DFT results

At the HSE06+D3(BJ) level, an O vacancy with 2 N in place of 2 O beside it near the interface of amorphous HfO2 on monolayer WS2 (1.1 Å into the a-HfO2 from interface 1) (remark: one site in one model; involves a charge at which two N have bonded as N2 or its anion; the defect moves or rebonds away from this site; includes a wider rearrangement of the stack; this method missed its lab check) shows a transition level above valence band of monolayer WS2 (+6/+5) of 1.13 eV and a transition level above valence band of monolayer WS2 (+5/0) of 1.40 eV.